Calculations on the aqueous cleavage of the Hf-O bond of Hf(OH)3-OTi(OH)3 (a cluster model of doped or mixed HfO2) by H3PO4 (3 additional explicit waters, etchant concentration 1 mol/L, via initial coordination of the entering group to the metal) with ωB97M-V/SMD//B3LYP-D4 (remark: this method missed its lab check; includes the metal's uptake of water; the metal may hold too few waters; forms with a further bridge, which can be much lower, were left out) yield an electronic energy change on forming the reactant complex from the isolated reactants of -169.1 kJ mol⁻¹, an E_el(TS1, Hf-O formation) − E_el(separated reactants) of -123.0 kJ mol⁻¹, an E_el(INT1, bond intact, new non-water group on the metal) − E_el(separated reactants) of -191.8 kJ mol⁻¹, an E_el(TS2, 2 H transfers) − E_el(separated reactants) of -135.5 kJ mol⁻¹, an electronic energy of the second intermediate (bond intact, new non-water ligand on the metal) relative to separated reactants of -172.7 kJ mol⁻¹ and an electronic energy of TS3 (Hf-O bond cleavage) relative to the separated reactants of -110.2 kJ mol⁻¹.